crystal  space group  method  volume-specific absorption cross-section σ_abs/V of a small sphere in H₂O (400–700 nm) [μm²/μm³]  volume-specific absorption cross-section σ_abs/V of a small sphere in H₂O (700–1350 nm) [μm²/μm³]
In3SbTe2  I4/mmm, No. 139  r2SCAN+rVV10  12  8.6
Sc6Ge2PSe3  C2/m, No. 12  DFT-r2SCAN  16  5.4
NdPtIn  P-62m  DFT-r2SCAN  15  6.5
Y2In3  Fdd2  DFT-r2SCAN  16  5.1
Zr4Zn3Al  P4/mmm, No. 123  DFT-r2SCAN  15  5.4
Ni5Ge  Cmmm, No. 65  DFT-r2SCAN  17  3.7
La2RuSn4  Amm2, No. 38  DFT-r2SCAN  15  5.5
La3Ag2Sn4  C2/m  DFT-r2SCAN  15  4.9
CaCo2Si2N  I4/mmm, No. 139  DFT-r2SCAN  17  8.6
RhPdCuGe  F-43m, No. 216  DFT-r2SCAN  21  7.2
Ca2Rh3ZnAs4  P-4m2, No. 115  DFT-r2SCAN  26  6.9
Pd2AuAl2  P4/mbm, No. 127  DFT-r2SCAN  15  8.6